Simulation summary

DFT (PBEsol) gives the Σ51 (551)[1-10] symmetric tilt grain boundary in fcc Rh (remark: the same calculation in r2SCAN missed its lab check) a grain boundary energy of 1.466 J/m².
RPBE predicts that the Σ7 (111) twist grain boundary in fluorite CoSi2 (remark: not checked against measurements; may include another fault beside the boundary; a lower structure may exist) has a grain boundary energy of 0.973 J/m².
DFT (r2SCAN) predicts that the Σ65 (970)[001] symmetric tilt grain boundary in bcc Mo (remark: this method missed its lab check) has a grain boundary energy of 1.53 J/m² and an excess volume per area of 0.15 Å.
RPBE predicts that the asymmetric Σ3 (110)/(114) tilt boundary about [1-10] in rock-salt-structured TiN (remark: not checked against measurements) has a grain boundary energy of 1.545 J/m².